DFT results

At the RPBE level, Al substituting for Si at the coincidence interface of tetragonal WSi2(110) with Ti-terminated TiN(111) (one solute atom per 0.71 nm², matched at 4:9 surface cells, rotated by 0.2°, TiN strained by 1.2% and 0.4%) (remark: not checked against measurements; an idealized interface, with no sites tried inside the TiN) shows a segregation energy from a substitutional site in bulk WSi2 (negative if bound) (most stable site) of 0.06 eV.

At the ωB97M-V without VV10//ωB97X-D3(BJ) level, gaseous SbI3 (name: antimony triiodide) (remark: not checked against measurements) shows a mean static electronic polarizability of 22.6 Å³.